Crystal  Symmetry  Theory  Formation energy [eV per atom]
Hf4GeC2P  P-6m2, No. 187  r²SCAN  -1.06
Na2CaCoF6  P2_1/c, No. 14  r2SCAN+U  -3.15
BaYIn  P4/nmm, No. 129  r²SCAN  -0.47
Rh4AgIn5  P4/mmm, No. 123  r²SCAN  -0.40
NiRh5Se8  F-43m  r²SCAN  -0.46
Pd5CuZn4  P4/mmm, No. 123  r²SCAN  -0.52
HfCu4Au  F-43m, No. 216  r²SCAN  -0.28
RhSb2  Pnnm, No. 58  r²SCAN  -0.48
Ti2PtAl3  Cmmm, No. 65  r²SCAN  -0.72
NiV2(NH3)2O6  Pnma, No. 62  r2SCAN+U  -1.32
MgHfRhPt  F-43m, No. 216  r²SCAN  -0.96
Zr3CoIr2Al3  P-62m, No. 189  r²SCAN  -0.83
RbKTe  Pnma  r2SCAN+rVV10  -1.23
CuMn2Cl6  C2/m, No. 12  r2SCAN+U+rVV10  -1.29
Pt3In2Si  Cmcm, No. 63  r²SCAN  -0.70
CaPd3Au2  P6/mmm  r²SCAN  -0.48
Li2Y2PaSe6  C2/m, No. 12  r2SCAN+rVV10  -1.84
BaMnS3  P6_3/mmc, No. 194  r²SCAN  -1.48
C11H10AuCl4N  P-1, No. 2  r2SCAN+rVV10  -0.17
Cu3Ag  P4/nmm, No. 129  r²SCAN  0.08
Ni4PdCu7  P-1, No. 2  r²SCAN  0.03
Ni5CuZn6  Cmmm, No. 65  r²SCAN  -0.21
Ta2Nb5Ir  I4/mmm  r²SCAN  -0.24
Ca3AlN3  Cmce, No. 64  r²SCAN  -1.16